SrPdP (I4_1md), -1.5% [100] uniaxial strain / r2SCAN / lowest optical-branch frequency at the BZ center (negative for an imaginary mode): 101.5 cm^-1
wurtzite BeTe / PET-OMat-S (machine-learned potential) / lowest optical-branch frequency at the BZ center (negative for an imaginary mode): 65.48 cm^-1 / average κ_L at 300 K: 60.42 W/m·K / κ_L (⊥ c, 300 K): 61.58 W/m·K / c-axis phonon thermal conductivity κ_ph at T = 300 K: 58.10 W/m·K / mean κ_lat of the monoisotopic crystal at T = 300 K: 114.8 W/m·K